Computed values

SnGe$_5$N$_8$ [Pm] by PET-OMat-S+D3(BJ) (machine-learned potential) → V/N 13.1 Å^3/atom
Zn6S4SeTe [P3m1], neutral Te-on-Zn antisite (site 4 of 6), 36-atom cell, from the pure elements by r2SCAN+D3(BJ) (remark: doubtful: it includes the strain energy of another functional's geometry) → E$_f$ 3.87 eV
SnGeSi$_{14}$ [P$\bar{4}$2m], neutral silicon vacancy (site 5 of 5), 32 atoms per supercell by PBEsol → avg. 1NN radial relaxation around the defect (+ outward, − inward) -0.427 angstrom, maximum host-atom displacement 0.450 angstrom
lautite (CuAsS) [Pnma], (001) surface, 10.9 Å film by PET-OMAD-S (machine-learned potential) → specific surface energy 1.03 J m⁻²